According to LAK on r2SCAN geometries, an O atom (bonded to 2 Ga and 1 Zn at 1.85 to 1.94 Å) in a-Ga-Zn-O (cation ratio Ga:Zn = 2:1) (defect-free, melt-quenched sample 3) (remark: such values missed their lab check; a learned potential made the glass) has a ¹⁷O C_Q of 5.38 MHz.
At the ωB97M-V//ωB97X-D3(BJ) level, gaseous PdMe2(PMe3) (name: dimethyl(trimethylphosphine)palladium) shows a root-mean-square orbital radius r_rms of the excess electron (relaxed anion) of 2.4 Å.
According to r2SCAN+rVV10, a shorted capacitor of monoclinic (P21/c) HfO2 (001) between O-ended IrO2(100) electrodes (8 cation planes thick, clamped to the polar phase's lattice, twofold axis a along the polar phase's long axis, rutile IrO2 strained to fit the film, abrupt single-domain model, at the wider of its two interfaces) (remark: not checked against measurements; the electrode is strained by up to 5.1%; an electrode reconstructed; the film reconstructed here) has an interplanar distance from the film's interfacial cation layer to the nearest electrode plane of 1.77 Å, a first-layer buckling of the electrode of 0.81 Å, a net charge of the nearer electrode half by Bader partitioning, normalised to interface area of -1.36 e/nm², a mean O Bader charge (outermost O sites of the film) of -1.15 e and a Δz_max of the film's O beyond its outermost cations of 1.44 Å.
According to RPBE//rev-vdW-DF2, the splitting of surface-bound HCHO into surface-bound HCO and one H adatom on Mo(110) with C6H5C2H5 preadsorbed at an areal density of 1.7 nm⁻² (1.75 nm² cell, PhEt: ethylbenzene) (remark: the search may have missed a lower arrangement of the layer) has an activation barrier relative to the adsorbed reactant of 0.48 eV and an activation energy of the reverse reaction from the separately adsorbed products of 0.94 eV.